{"compound": "V5Pd", "space_group": "C2/m", "method": "MEAM (force field)", "remark": "doubtful: it relaxed to a cell whose proportions differ from the given one's by over 8%", "modulus of rigidity (Hill average) [GPa]": 48.54, "VRH Young's modulus [GPa]": 133.3, "Poisson's ratio ν_H in the Hill approximation": 0.373, "polycrystalline longitudinal sound velocity [km s⁻¹]": 5.813, "polycrystalline shear wave velocity [km s⁻¹]": 2.615, "θ_D from elastic constants [K]": 363.6}